First-principles data

MoO₃(100) (Pnma)/AlInP₂(100) (P-4m2) [zincblende (110)] heterostructure / r2SCAN+rVV10 with HSE06 band edges / E_v(MoO₃) - E_v(AlInP₂): -2.63 eV / E_c(MoO₃) - E_c(AlInP₂): -1.61 eV
Sc₃TiN₄ [Cmmm] / r2SCAN / formation energy: -2.1 eV/atom
Cu₃Ge(001) (Pmmn) on ZrH₂(101) (I4/mmm) / r2SCAN+rVV10 / work of separation W_sep: 2.03 J m-2 / shortest nearest-neighbour distance across the interface: 1.70 Å / contact potential difference (CPD): 0.897 eV
MgGeAs₂(100) (I-42d)/Sc₂O₂S(0001) (P6₃/mmc) heterostructure / r2SCAN+rVV10 with HSE06 band edges / E_v(MgGeAs₂) - E_v(Sc₂O₂S): 1.62 eV / E_c(MgGeAs₂) - E_c(Sc₂O₂S): -0.114 eV